ScYP₂O₈ in I4̄m2, #119 by SevenNet-0 (machine-learned potential) → V/N 11.6 Å³ per atom
HfZrO4 in P21/m by GGA-PBE → V/N 11.4 Å³ per atom